Calculated properties

Crystal; System; Method; Remark; Result
slab model of the orthorhombic Pbcn HfO2 (001) surface (free-standing, 6 cation layers); hkl relative to a 4.9 Å × 5.7 Å × 5.2 Å cell, unpassivated; r2SCAN+rVV10; not checked against measurements; "mean metal–ligand bond distance ⟨d⟩ in metal layer 1 numbered from the surface and averaged over the two faces 2.019 Å; mean metal–ligand bond distance ⟨d⟩ in metal layer 2 numbered from the surface and averaged over the two faces 2.076 Å; mean metal–ligand bond distance ⟨d⟩ in metal layer 3 numbered from the surface and averaged over the two faces 2.082 Å"
vacuum-separated ZrO2 (011) slab containing 8 cation planes and constructed from the non-centrosymmetric orthorhombic structure (space group Pca2_1); 1×2 slab, polar c axis, OH⁻ and H⁺ adsorbed on the positive and negative faces respectively, 3 of each per 76 Å² cell; r2SCAN+rVV10; "not checked against measurements; it may have no barrier to the lower form; only metastable"; "layer-averaged bond length for cation layer 1 (layer 1 at the positive polar face) 2.086 Å; layer-averaged bond length for cation layer 2 (layer 1 at the positive polar face) 2.152 Å; layer-averaged bond length for cation layer 3 (layer 1 at the positive polar face) 2.154 Å; layer-averaged bond length for cation layer 4 (layer 1 at the positive polar face) 2.164 Å; layer-averaged bond length for cation layer 5 (layer 1 at the positive polar face) 2.160 Å; layer-averaged bond length for cation layer 6 (layer 1 at the positive polar face) 2.148 Å"
freestanding Hf0.5Zr0.5O2 membrane with (110) faces and 8 cation layers, derived from the monoclinic P21/c polymorph; alternating planes of hafnium and zirconium, 1 by 2 cell, pristine surfaces; r2SCAN+rVV10; not checked against measurements; "average nearest-neighbour bond length in cation plane 1 starting from the higher-vacuum-level face 2.070 Å; average nearest-neighbour bond length in cation plane 2 starting from the higher-vacuum-level face 2.129 Å; average nearest-neighbour bond length in cation plane 3 starting from the higher-vacuum-level face 2.125 Å; average nearest-neighbour bond length in cation plane 4 starting from the higher-vacuum-level face 2.131 Å; average nearest-neighbour bond length in cation plane 5 starting from the higher-vacuum-level face 2.131 Å; average nearest-neighbour bond length in cation plane 6 starting from the higher-vacuum-level face 2.125 Å"